Calculated properties

PdRb2Br4 in P4/mmm | r2SCAN+rVV10 | E_f: -1.3 eV atom⁻¹
In2PdRh in P4/mmm | r2SCAN | E_f: -0.5 eV atom⁻¹
BaS2 in P6_3/mmc | HSE06+D3 | E_f: -1.5 eV atom⁻¹
Rb2TaOF5 in I4 | r2SCAN+rVV10 | E_f: -3.3 eV atom⁻¹
CuY2RbS4 in Cmcm | r2SCAN+rVV10 | E_f: -1.9 eV atom⁻¹
AgO in Pm-3n | r2SCAN | E_f: -0.1 eV atom⁻¹; vs measured: Ag2O2 (P21/c): formation enthalpy = -24.3 kJ/mol (single crystal, 298 K)
CuO2C2N2 in C2/m | r2SCAN+rVV10 | E_f: -0.4 eV atom⁻¹
TiCrNaO4 in P2/m | r2SCAN | E_f: -2.7 eV atom⁻¹